Calculated properties

When an N atom (bonded to 2 C and Si, and to Cu of the surface) of intact adsorbed SiH2(NEt2)2 on bare Cu(111) surface (coverage 0.67 per nm²) is calculated with r2SCAN+rVV10, the minimum N–C bond length is 1.48 angstrom, the length of the longest nitrogen–carbon bond is 1.49 angstrom, the bond distance R(N–Si) is 1.79 angstrom, the N–Cu bond length to the surface is 2.24 angstrom and the height h above the top non-H atom of the adsorbate-free slab is 2.4 angstrom.